## reaction AlCpCl2* → AlCl2* + (Cp)* on Al/Co-terminated CoAl(110)
harmonic transition-state theory on RPBE//rev-vdW-DF2 results
remark: may include the slab's own magnetism
log10 of the forward rate constant in s⁻¹ (200 °C): 9.2
log10 of the forward rate constant in s⁻¹ (300 °C): 10.0
log10 of the forward rate constant in s⁻¹ (400 °C): 10.6
log10 of the backward rate constant in s⁻¹ (300 °C, per site at unit coverages): 10.4
log10 of the reaction probability per collision from the gas (300 °C): 0.0

## clean (111) facet of Pt, reaction Mo(NMe2)4 → C8H23MoN4* + H* (by C-H scission; Mo(NMe2)4 = tetrakis(dimethylamido)molybdenum), slab cell with a surface area of 1.07 nm²
rev-vdW-DF2//r2SCAN+rVV10 results
remark: r2SCAN+rVV10 missed its lab check on barriers
activation barrier (from the adsorbed state): 0.81 eV

## alpha-Al$_{2}$O$_{3}$ (R-3c), $\mathrm{Fe_{i}}$ center, charge state +2
DFT (PBEsol) results
distance from Fe to O (the 6 nearest O): 1.95 Å
stretching force constant between Fe and O (the 6 nearest O): 10.6 eV/Å²
distance from Fe to Al (the 2 nearest Al): 2.22 Å
stretching force constant between Fe and Al (the 2 nearest Al): 9.9 eV/Å²

## low-density amorphous InGaZnO$_{4}$ (5.53 g/cm³), In atom (bonded to 6 O at 2.13 to 2.38 Å), no defects, quench #7
HSE06 on r2SCAN geometries results
remark: such values missed their lab check, which had only other elements; a learned potential made the glass
quadrupole coupling C_Q of ¹¹⁵In: 160 MHz

## Ru(cyclo[CCHCHCHCH])(C2H5)(CO)2 adsorbed on Ru(0001)
rev-vdW-DF2 results
remark: a ligand is bound by another atom than usual
longest C-O bond length within the adsorbate: 1.24 Å
Ru-O bond length within the adsorbate: 2.33 Å

## orthorhombic antipolar ZrO$_{2}$ (space group No. 61, Pbca) containing calcium on 3.12% and molybdenum on 3.12% of its cation sites, cell and ions relaxed to zero stress, single Zr$_{30}$CaMoO$_{64}$ SQS cell
r2SCAN+rVV10 results
mean Bader charge of Ca: 1.58 e
mean Bader charge of Zr: 2.69 e
mean Bader charge of Mo: 2.85 e
mean Bader charge of O: -1.33 e

## β-phase Ga$_{2}$O$_{3}$ (C2/m) at a doping level of 1.6×10²¹ cm⁻³ (Nb substituting for 4.17% of the Ga atoms), neutral dopants periodically arranged on C$_{s}$ sites with 6-fold oxygen coordination, undoped lattice constants from r2SCAN, SOC omitted
HSE06 on r2SCAN geometries results
remark: not checked against measurements; dopant states pin the Fermi level, so the carrier count is an estimate
calculated mean energy of the majority-spin Nb d level in the gap (above the valence band edge): 4.03 eV
calculated bottom of the majority-spin Nb d level in the gap (above the valence band edge): 3.99 eV
calculated top of the majority-spin Nb d level in the gap (above the valence band edge): 4.07 eV
filling of the majority-spin Nb d level in the gap: 100 %
share on Nb of the majority-spin Nb d level in the gap: 82 %

## unsupported (100) nanosheet comprising 6 cationic layers of antipolar Pbca-ZrO$_{2}$, Miller indices based on a 10.1 × 5.3 × 5.1 Å unit cell, each surface carrying 1 extra O in peroxide form per 27 Å² cell
one-shot HSE06 on r2SCAN+rVV10 orbitals and geometries results
remark: not checked against measurements
surface energy (mean of both faces, relative to the crystal and free O2 at 0 K): 1.92 J/m2
energy relative to the bulk monoclinic (P21/c) phase and free O2 at 0 K: 589.2 meV per cation
energy of the crystal that it was cut from relative to the bulk monoclinic (P21/c) phase: 54.5 meV per cation
energy change from the bare film (per O added as a peroxide, taking up O2, negative if favorable): 0.277 eV
change in ionisation energy from the bare film (from the bulk band edge, mean of both faces): 0.05 eV

## Ta substituting for Mo in free-standing monolayer 2H-MoS$_{2}$
HSE06 hybrid DFT results
remark: such sites, shapes and spins missed their lab check
distance from the Ta atom to its nearest neighbour, S (charge -1): 2.43 Å
Bader charge of the Ta atom (charge -1): 1.88 e

## bare C54-TiSi2(001), surface Ti atom (bonded to 8 Si, and to C of the adsorbate; level with the adsorbate-free surface's top heavy atom) beside intact adsorbed W(CO)6, coverage 0.64 per nm²
PBEsol ΔSCF on r2SCAN+rVV10 geometries results
remark: its lab check passed, but had no case like this; the thin slab distorts; the surface is metastable, as it has a lower form; at best metastable, as a reacted form is lower
core-level Ti 2p3/2 binding-energy shift (relative to the substrate's own line): 0.48 eV

## Si$_{0.5}$Ge$_{0.5}$(100)-(2×1), with one H on each dimer atom, etch step (*Ge)2SiF2 + HF(g) + H2O(g) → (*Ge)SiF3 + *GeH + H2O(g) (HF breaking the Si-Ge back bond, with H2O as the proton's relay; once the site has reacted with 1 HF), bonded neighbors of one Si in the initial state: F (1.60 Å), F (1.60 Å), Ge (2.37 Å), Ge (2.37 Å), lateral cell area 1.22 nm²
r2SCAN+rVV10 results
remark: not checked against measurements; one random arrangement of the alloy
co-adsorption energy of both molecules before reaction (negative if bound): -0.86 eV
reaction energy (from the separated reactants to the separated products): -1.16 eV
reaction energy (from the separated reactants to the adsorbed products, before desorption): -1.30 eV
desorption energy of the gaseous product: 0.15 eV

## hydroxylated monoclinic HfO$_{2}$ (-111) facet with 2.3 terminal OH and 2.3 μ-OH groups per nm², surface Hf atom (bonded to 6 O, and to P of the adsorbate; 1.8 Å below the adsorbate-free surface's top heavy atom) beside intact adsorbed PH3, surface coverage 0.76 nm⁻²
r2SCAN ΔSCF on r2SCAN+rVV10 geometries results
remark: its lab check passed, but had no case like this; its calibration, in a metal, may not carry over; less sure for a transition metal in a compound
core-level Hf 4f7/2 binding energy (from the vacuum level of the adsorbate-free surface, calibrated to one measured line): 21.41 eV

## Al substituting for Hf at the 180° domain wall on (010) in ferroelectric orthorhombic (Pca2_1) Hf$_{0.5}$Zr$_{0.5}$O$_{2}$, sign change of the tetragonal order parameter at a locally Pbca wall, polar sheets in register, layer-by-layer cation order along c, charge -1 defect at (x, y, z) = (0, 0, 0) of the nonpolar parent cell, one every 53 Å² of wall, O crosses the metal plane during wall migration
HSE06 on r2SCAN+rVV10 geometries results
remark: not checked against measurements; uncorrected for its images' field, which can attract the wall
barrier for the wall to step through the defect (easier direction): 0.674 eV
barrier for the wall to step through the defect (harder direction): 0.931 eV
highest overall climb for the wall to pass the defect (easier direction): 1.120 eV
highest overall climb for the wall to pass the defect (harder direction): 1.132 eV

## the reaction Mo(NH2)F2* → Mo(NH)F2* + H* on Mo/N-terminated β-Mo2N(001)
rev-vdW-DF2 results
remark: this method missed its lab check
activation barrier from the adsorbed reactant: 1.13 eV

## SiO$_{2}$ on the polar planes of SiC (4H polytype, model 3), added C atom (bonded to 1 O at 1.36 Å, 1 C at 1.45 Å and 1 Si at 1.95 Å; 0.4 Å into the amorphous SiO2 from the interface at the C face (000-1) of 4H-SiC) at interstitial C (charge -1; spin moment 1 μB; 0.4 Å into the amorphous SiO2 from the interface at the C face (000-1) of 4H-SiC) in a stack
r2SCAN ΔSCF on HSE06 geometries results
remark: atoms' shifts narrowly missed their lab check; one small model of the interface; the mean of any spin-split line; a lower structure may be missing; includes this model's interface dipole
core-level C 1s binding-energy shift (relative to the mean line inside the 4H-SiC without the defect): 1.55 eV

## Si$_{32}$C$_{16}$O$_{48}$H$_{32}$ model of organosilicate glass (SiCOH) in which one bridge in four is CH$_{2}$, reaction Si-C + H2 → Si-H + H-C of one molecule with one Si-C bond, representative scissile bond of 1.87 Å, attacked Si center bearing 1 O and 3 C, departing C bearing 2 H and 2 Si, angled 109°, 110° and 116° from that bond
r2SCAN+rVV10 results
remark: not checked against measurements; the glass is a bond-switching model
energy of the molecule beside the bond before it reacts (relative to the free gas and the empty glass): -0.09 eV

## Co (P6$_{3}$/mmc), diffusion of interstitial hydrogen, ferromagnetic, highest transition state on the 3D diffusion path, H with 3 Co neighbors
RPBE results
vibrational energy ħω of H in the fixed host (lower of two modes across the path): 201 meV
vibrational energy ħω of H in the fixed host (higher of two modes across the path): 201 meV

## c-Si, $\mathrm{Sb_{Si}}$-$\mathrm{V_{Si}}$, charge -2, spin 1/2, about D3d symmetry, nucleus: Si with 4 Si at 2.35 to 2.36 Å, 3.92 Å from the atom with the most spin, mean of 12 alike
PBEsol on HSE06 geometries results
remark: probably depends on the cell's size; sensitive to the k-mesh
net spin on the atom (in its Voronoi cell): 0.006 electrons

## a-SiO$_{2}$ (4.1 OH/nm²), reaction O-[C3H9Si]* + SiH(NMe2)3 → O-SiH(NMe2)2* + [C3H9Si]NMe2 (SiH(NMe2)3 = tris(dimethylamino)silane) at a full inhibitor layer of (dimethylamino)trimethylsilane (bound by SiMe3(NMe2) + H* → SiC3H9* + C2H7N; 2.8 per nm²), less one molecule per cell,, lateral cell area 1.45 nm², under 10 Pa of gas
transition-state theory on optB88-vdW//r2SCAN+rVV10 results
remark: not checked against measurements; one patch of a glass that a learned potential made; the slab has a lower form; with estimated vibrations
log10 of the net rate per site in s⁻¹, ignoring competing reactions (150 °C): -22.4
log10 of the net rate per site in s⁻¹, ignoring competing reactions (250 °C): -18.7
log10 of the net rate per site in s⁻¹, ignoring competing reactions (350 °C): -16.2

## gas-phase dissociative ionization e⁻ + C6H5F → C6H4F (SMILES Fc1[c]cccc1) + H⁺ + 2 e⁻, parent molecule: fluorobenzene
PBE0-D3(BJ)//ωB97X-D3(BJ) results
thermochemical threshold energy at 0 K: 18.40 eV

## amorphous In-Ga-Zn oxide (In:Ga:Zn = 2:1:1), Zn atom (bonded to 4 O; 2.53 Å from the defect) at interstitial H (charge -1; as H on metal; nearest metals Ga at 1.8 Å, In at 2.0 Å, Zn at 2.5 Å, In at 3.1 Å and Ga at 3.2 Å)
HSE06 on r2SCAN geometries results
remark: such values missed their lab check; a learned potential made the glass; usually not the lowest form at this charge
quadrupole coupling C_Q of ⁶⁷Zn: 34.2 MHz

## MnP-type RhGe, relaxed using the r2SCAN functional, b the shortest axis and c the longest
LAK results
ballistic conductance per area (across the (111) plane): 0.654 ×10¹⁵ S/m²

## 4H-SiC(0001), with one OH on each top Si atom, ordered monolayer of the aminosilane C22H49NSi (O-H* + R-SiMe2(NMe2) → O-SiMe2R* + HNMe2, R = octadecyl), areal density 2.44 nm⁻², 1-molecule supercell
BEEF-vdW on rev-vdW-DF2 geometries results
remark: not checked against measurements; on the hexagonally stacked one of this polytype's two terraces
reaction energy per molecule (from the uncoated surface and the gas, negative if favourable): -0.90 eV

## Si$_{3}$N$_{4}$(0001) (β phase, NH$_{2}$: 6.0 nm⁻², NH: 6.0 nm⁻²), surface N atom (bonded to 2 H and Si, and to Zn of the adsorbate; level with the adsorbate-free surface's top heavy atom) beside intact adsorbed ZnEt2, surface coverage 0.67 nm⁻²
r2SCAN+rVV10 results
bond length N-H: 1.02 Å
bond length N-Si: 1.76 Å
bond length N-Zn (to the adsorbate): 2.21 Å

## F-covered bixbyite In$_{2}$O$_{3}$(111) with 3.4 F atoms per nm², reaction In* + 3 F* + 3 Zn(C2H5)2(g) → In vacancy + In(C2H5)3(g) + 3 ZnF(C2H5)(g) at a top In atom (originally bonded to 3 O and 3 F), A = 1.78 nm² per surface cell
rev-vdW-DF2//r2SCAN+rVV10 results
remark: r2SCAN+rVV10 missed its lab check on which materials etch
overall reaction energy per atom removed: 4.46 eV

## sinoite (Si$_{2}$N$_{2}$O), $\mathrm{Fe_{Si}}$ center, most favourable atomic arrangement for each defect charge
HSE06 hybrid DFT results
remark: the supercell may bias an open shell's anisotropy; not checked against measurements
slope of the formation energy with tensile biaxial strain in the (001) plane (charge 0): -108 meV/%
slope of the formation energy with tensile strain under uniaxial stress along [100] (charge 0): -47 meV/%

## gaseous Mo(OHCH2O)(OH)F2
ωB97X-D3(BJ) results
dipole moment: 5.25 D

## clean (110) facet of W, reaction HfI4 → HfI3* + I* at a full inhibitor layer of acetylacetone (enol) (bound by Hacac → C5H7O2* + ½ H2; 2.7 per nm²), less one molecule per cell,, slab cell with a surface area of 1.48 nm²
r2SCAN+rVV10 results
remark: not checked against measurements
transition-state energy (relative to the separated reactants): -3.01 eV
activation barrier (from the adsorbed state): 0.70 eV
shift of the transition-state energy by the inhibitor (inhibited less uninhibited surface, each at its best site): 2.18 eV
reaction energy (from the separated reactants to the adsorbed products): -3.14 eV

## intermediate of the gas-phase silylation Mo(CH2CHCH2)Cp(CO)2 + Si2H6 → Mo(SiH3)Cp(CO)2 + SiH3CH2CHCH2, singlet, whose only reacting bonds are the old Mo-C and the new Mo-Si, off the path
PBE0-D3(BJ)//ωB97X-D3(BJ) results
remark: not checked against measurements
enthalpy at 298 K relative to the separated reactants: 68.3 kJ/mol

## reaction Ta(N(CH3)2)(NH3)* → Ta(N(CH3)2)* + NH3* on N-terminated ε-TaN(10-11)
RPBE//rev-vdW-DF2 results
activation barrier from the adsorbed reactant: 0.65 eV

## NF$_{3}$ adsorbed on Ir(111)-(2×2)-O with 0.25 ML O in fcc hollows, molecular adsorption, coverage 0.98 nm⁻²
rev-vdW-DF2 results
remark: at best metastable, as a reacted form is lower in r2SCAN+rVV10
shortest bond from adsorbate N to surface Ir: 2.02 Å

## SiI4 adsorbed on bare Cu(111), coverage 1.14 per nm², reacted: split into SiI (on Cu) and 3 × I (on Cu), 3 I-Si bonds opened
rev-vdW-DF2 results
shortest bond from adsorbate Si to surface Cu: 2.26 Å